α-cristobalite SiO$_2$(101) with 4.9 Q³ silanols per nm², reaction O-[C3H9Si]* + Ru(EtCp)2 → O-Ru(EtCp)* + [C3H9Si]EtCp (Ru(EtCp)2 = bis(ethylcyclopentadienyl)ruthenium) at a full inhibitor layer of (dimethylamino)trimethylsilane (bound by SiMe3(NMe2) + H* → SiC3H9* + C2H7N; 2.5 per nm²), A = 1.63 nm² per cell; HSE06-D3(BJ)//r2SCAN+rVV10 (remark: not checked against measurements; from a constrained structure, not a true saddle); transition-state energy (relative to the separated reactants) 4.68 eV; activation barrier (from the adsorbed state) 5.36 eV